At the PBEsol level, La2Pd6BSn in C2/m, no. 12 shows a density of states within about 0.4 eV of the Fermi level of 0.470 states/eV per atom. According to r2SCAN, Pd7Au2 in C2/m has a density of states within about 0.4 eV of the Fermi level of 1.448 states/eV per atom, a shear modulus (Hill average) of 42.03 GPa, a Young's modulus (Hill average) of 116.8 GPa, a Poisson's ratio (Hill average) of 0.390, a longitudinal speed of sound in a polycrystal of 4.147 km/s and a transverse speed of sound in a polycrystal of 1.760 km/s.